Simulation summary

Crystal; Case; Theory; Mo 3d5/2 binding energy (referenced to the Fermi level, calibrated to one measured line) [eV]; Mo 3d5/2 BE shift from the substrate signal [eV]
bare Mo(110); "surface Mo atom (bonded to H and 10 Mo, and to C of the adsorbate; level with the adsorbate-free surface's top heavy atom) beside intact adsorbed HCHO, coverage 0.89 per nm²"; RPBE ΔSCF on r2SCAN+rVV10 geometries; 227.72; -0.17